Computed values

Crystal	Symmetry	Method	Enthalpy of formation [eV/atom]
CuAlS2	P-4m2	r2SCAN+rVV10	-0.96
W18C19	P-6	DFT-r2SCAN	-0.02